Task: estimate the GW (G₀W₀@PBE) result for ordered AlAs₀.₅P₀.₅ (space group P3m1, no. 156).
Answer: theoretical E_gap 2.42 eV

Task: estimate the PBEsol result for BaCa₂PAs (space group P4mm, no. 99).
Answer: theoretical E_gap 1.56 eV

Q: What does HSE06@PBE give for ordered Si₀.₅Ge₀.₅ (space group Ama2, no. 40) (-1% uniaxial strain along [010])?
A: The theoretical E_gap is 0.87 eV.
As measured, Si0.5Ge0.5 (alloy, amorphous) has an optical gap of 1.45 eV (film, hydrogenated a-Si,Ge:H, about 50 at.% Ge, glow discharge, Tauc plot).

Q: What does HSE06 give for a sheet of GeBi₂Te₄?
A: The theoretical E_gap is 1.36 eV.

Task: estimate the PBE result for La₄N₂S₃ (space group Pnnm, no. 58).
Answer: theoretical E_gap 1.18 eV

Q: What does PW91 give for ordered Ga₀.₅Al₀.₅N (space group P3m1, no. 156) (+1% biaxial strain in the (0001) plane, other dimensions held)?
A: The theoretical E_gap is 2.78 eV.

Task: estimate the PBE result for In4P2BiSb (space group Cm).
Answer: theoretical E_gap 0.00 eV

Q: What does GW (G₀W₀@PBE) give for barium lead tin oxide (BaPbSn₂O₆) (space group Amm2, no. 38)?
A: The theoretical E_gap is 2.37 eV.